| Formula | System | Functional | Remark | Result |
|---|---|---|---|---|
| bare TiN(100) | reaction SiH3(NSi2H6) → SiH3* + NSi2H6* at a full inhibitor layer of butanethiol (bound by BuSH → C4H9S* + ½ H2; 5.6 per nm²), 1.78 nm² cell | r²SCAN+rVV10 | not checked against measurements; from a constrained structure, not a true saddle; the inhibitors move aside, over an unknown barrier; the reference layer relaxed to a lower form | transition-state energy (relative to the separated reactants) 4.25 eV; activation barrier (from the adsorbed state) 4.57 eV; shift of the transition-state energy by the inhibitor (inhibited less uninhibited surface, each at its best site) 6.11 eV |
| O-precovered Mo(110) (θ = 0.5 ML, threefold hollows, 2×1 structure) | reaction MoCl5 → MoCl4* + Cl* at a full inhibitor layer of (dimethylamino)trimethylsilane (bound by SiMe3(NMe2) → SiC3H9* + C2H6N*; 1.1 per nm²), less one molecule per cell,, supercell area of 1.82 nm² | optB88-vdW//r²SCAN+rVV10 | not checked against measurements; other bonds change too | reaction energy (from the separated reactants to the adsorbed products) -3.85 eV |
| non-crystalline HfO2 with 6.7 surface OH groups per square nanometer | reaction [C4H9S]* + HfCp(OMe)3 → OMe* + [C4H9S]Hf(C5H5)(OMe)2 (HfCp(OMe)3 = (cyclopentadienyl)trimethoxohafnium) at a full inhibitor layer of butanethiol (bound by BuSH + OH* → C4H9S* + H2O; 3.3 per nm²), supercell area of 1.19 nm² | r²SCAN+rVV10 | not checked against measurements; in the adsorbed product the ligand only bridges to the surface; one patch of a glass that a learned potential made | reaction energy (from the separated reactants to the adsorbed products) -0.61 eV |
| Co (0001), bare | reaction Hf(OiPr)4 → Hf(OiPr)3* + OiPr* (Hf(OiPr)4 = tetraisopropoxohafnium), supercell area of 1.47 nm² | rev-vdW-DF2//r²SCAN+rVV10 | not checked against measurements | reaction energy (from the separated reactants to the adsorbed products, with the surface annealed) -2.17 eV |
| bare W(110) | reaction [C5H14NSi]* + ZrCp(NMe2)3 → NMe2* + [C5H14NSi]Zr(C5H5)(NMe2)2* (ZrCp(NMe2)3 = (cyclopentadienyl)tris(dimethylamido)zirconium) at a full inhibitor layer of (dimethylamino)trimethylsilane (bound by SiMe3(NMe2) → SiC5H14N* + ½ H2; 2.0 per nm²), 1.48 nm² cell | r²SCAN+rVV10 | not checked against measurements; from a constrained structure, not a true saddle | transition-state energy (relative to the separated reactants) 2.35 eV; activation barrier (from the adsorbed state) 3.12 eV |
| pristine NiSi(010) in the Pnma setting, where b is the smallest lattice parameter | reaction Ru(EtCp)2 → Ru(EtCp)* + EtCp* (Ru(EtCp)2 = bis(ethylcyclopentadienyl)ruthenium), A = 1.13 nm², P = 10 Pa | transition-state theory on r²SCAN+rVV10 | this method missed its lab check on sticking probabilities; a higher saddle may lie on the way; crowded by its periodic images; the slab has a lower form | log10 of the reverse rate constant in s⁻¹ (250 °C) -0.4; log10 of the reaction probability per collision (250 °C) 0.0 |
| amorphous MoO3, OH coverage 4.1 nm⁻² (native MoOx model) | reaction O-H* + Mo(C6H6)2 → O-Mo(C6H6)(C6H6·H)*, supercell area of 1.46 nm² | optB88-vdW//r²SCAN+rVV10 | r2SCAN+rVV10 missed its lab check on barriers; a higher saddle may lie on the way; a lower path may exist; a structure isn't fully relaxed; an unconfirmed saddle; one patch of a glass that a learned potential made | activation barrier (from the adsorbed state) 1.33 eV; transition-state energy (relative to the separated reactants) -1.17 eV |
| wurtzite CoO(0001) with 5.7 bridging OH per nm² (a model of native cobalt oxide) | reaction [C4H10O3P]* + Ru(tmm)(CO)3 → [C4H10O3P]Ru(tmm)(CO)2* + CO (Ru(tmm)(CO)3 = tricarbonyl(trimethylenemethane)ruthenium) at a full inhibitor layer of butylphosphonic acid (bound by BuPO3H2 → PC4H10O3* + H*; 2.8 per nm²), A = 1.40 nm², P = 10 Pa | transition-state theory on rev-vdW-DF2//r²SCAN+rVV10 | not checked against measurements; an unconfirmed saddle; this method nearly closes the oxide's gap; with estimated vibrations | Arrhenius activation energy of the reaction from the adsorbed state (250 °C) 1.82 eV; log10 of the rate constant of the reaction from the adsorbed state in s⁻¹ (250 °C) -4.5; log10 of the reverse rate constant in s⁻¹ (250 °C) 9.4; log10 of the reaction probability per collision (250 °C) -18.1 |
| clean C54-TiSi2(001) | (1-ethyl-1,4-cyclohexadiene)(ethylbenzene)ruthenium adsorbed, supercell area of 1.57 nm² | r²SCAN+rVV10 | the adsorbed molecule has a nearly broken bond; the slab has a lower form | change in the cell's dipole moment on adsorption (positive if its positive end points outward) 0.38 e Å; change in work function on adsorption -0.46 eV; zero-point correction to the adsorption energy -0.03 eV; harmonic entropy of adsorption (250 °C, 1 bar) -192 J/(mol K) |
| amorphous Si3N4 with 4.3 NH2 and 4.3 NH per nm², carrying the product of N-H* + Ru(acac)2(CO)2 → N-Ru(acac)(CO)2* + Hacac | reaction Ru(acac)(CO)2* + H2 → RuH(CO)2* + Hacac, A = 2.33 nm², P = 10 Pa | transition-state theory on optB88-vdW//r²SCAN+rVV10 | not checked against measurements; its edge-sharing tetrahedra may be unusually reactive; one patch of a glass that a learned potential made; the precursor's own reaction is doubtful; the slab has a lower form | Arrhenius activation energy of the reaction from the adsorbed state (250 °C) 0.92 eV; log10 of the rate constant of the reaction from the adsorbed state in s⁻¹ (250 °C) 3.7; log10 of the reverse rate constant in s⁻¹ (250 °C) 8.5; log10 of the reaction probability per collision (250 °C) -9.4 |
| hexagonal La2O3(0001) surface with a hydroxyl density of 10.0 OH/nm² | MoO2Cl2 adsorbed, A = 1.20 nm², P = 10 Pa | transition-state theory on r²SCAN+rVV10 | not checked against measurements; includes a surface proton's move; the slab has a lower form; the surface has many forms, and lower ones may exist | log10 of the equilibrium fractional coverage by the intact molecule, ignoring reactions (250 °C) 0.0 |
| non-crystalline InGaZnO4 with 6.9 surface OH groups per square nanometer | reaction O-H* + Ru(EtCp)2 → O-Ru(EtCp)* + EtCpH (Ru(EtCp)2 = bis(ethylcyclopentadienyl)ruthenium) at a full inhibitor layer of aniline (bound by aniline + OH* → C6H6N* + H2O; 4.3 per nm²), supercell area of 1.16 nm² | HSE06-D3(BJ)//r²SCAN+rVV10 | not checked against measurements; a higher saddle may lie on the way; one patch of a glass that a learned potential made; the slab has a lower form | transition-state energy (relative to the separated reactants) 3.45 eV; activation barrier (from the adsorbed state) 4.26 eV; shift of the transition-state energy by the inhibitor (inhibited less uninhibited surface, each at its best site) 2.73 eV |
| AlN(0001), with NH2 on three in four of the top Al atoms and NH3 on the rest, carrying the product of Ru(chd)(CO)3 → Ru(chd)(CO)2* + CO | reaction Ru(chd)(CO)2* + H2 → Ru(chd)(CO)2(H2) (which leaves the surface), 1.00 nm² cell | rev-vdW-DF2//r²SCAN+rVV10 | not checked against measurements; the polar slab has an unscreened field; the surface rearranged as it relaxed | reaction energy (from the separated reactants to the separated products) -0.53 eV |
| GaN(0001) with 75% of the surface Ga atoms bearing OH and 25% bearing H2O | reaction O-H* + MoF6 → O-MoF5* + HF, A = 1.05 nm², P = 10 Pa | transition-state theory on rev-vdW-DF2//r²SCAN+rVV10 | this method missed its lab check on sticking probabilities; a higher saddle may lie on the way; the polar slab has an unscreened field; the slab has a lower form | log10 of the reverse rate constant in s⁻¹ (250 °C) 9.5; log10 of the reaction probability per collision (250 °C) 0.0 |
| hydroxylated monoclinic ZrO2(-111), with 4.5 bridging OH per nm² | reaction Zr(NMe2)4 → Zr(NMe2)4* (between the inhibitors; Zr(NMe2)4 = tetrakis(dimethylamido)zirconium) at a full inhibitor layer of butanethiol (bound by BuSH + OH* → C4H9S* + H2O; 3.0 per nm²), less one molecule per cell,, 1.33 nm² cell, gas at 10 Pa | transition-state theory on ωB97M-V//r²SCAN+rVV10 | not checked against measurements; a lower path may exist; from a constrained structure, not a true saddle; the top may be a constrained point on the way into the layer; with estimated vibrations | log10 of the rate constant of the reaction from the adsorbed state in s⁻¹ (250 °C) 5.4 |
| Si0.5Ge0.5(100) carrying OH on the Si and H on the Ge of each dimer, alternately on either side of the row | reaction MoCl5 → MoCl4* + Cl* (opening one of the surface's Si-Ge bonds), supercell area of 1.22 nm² | optB88-vdW//r²SCAN+rVV10 | not checked against measurements; one random arrangement of the alloy | reaction energy (from the separated reactants to the adsorbed products, with the surface annealed) -1.98 eV |